Simulation summary

tetragonal Ru4Ni5 (I4/m, no. 87) by r²SCAN (remark: doubtful) -> ΔHf 0.24 eV/atom
Pb9Sb8S21 (C2/c) by SG4 -> ΔHf -0.37 eV/atom
AgCu2Al5 (Cm) by PET-OMat-S (machine-learned potential) -> ΔHf -0.08 eV/atom
rhombohedral CH6BF4N3 (R3m, no. 160), at 1 GPa by HSE06+D3 (remark: doubtful) -> hole conductivity effective mass (directional harmonic mean) 3.397 m0
orthorhombic AgC4N3 (Ima2, no. 46), (010) in-plane biaxial strain of +1.6% by GLLB-SC -> calculated electronic band gap 5.37 eV
monoclinic C5H5ClISb (P21/m, no. 11) by r2SCAN+D3(BJ) (remark: doubtful) -> electron effective mass 1.00 m0
orthorhombic Ga4AlAs2Sb3 (Imm2, no. 44) by r²SCAN -> calculated electronic band gap 0.44 eV
monoclinic Mg5ZnS4TeSe (Pm, no. 6) by r²SCAN -> electron effective mass 0.27 m0